compound & symmetry & system & theory & total magnetic moment change ΔM upon vacancy formation [Bohr magnetons] \\
\hline
LiTl$_{5}$Ag$_{4}$S$_{10}$ & Pc & neutral silver vacancy (V$_\text{Ag}$) & r2SCAN+rVV10 & 0.00 \\
Ba$_{2}$ZnNiO$_{5}$ & P$\bar{6}$2m & neutral oxygen vacancy (V$_\text{O}$) & r2SCAN+U & 0.00 \\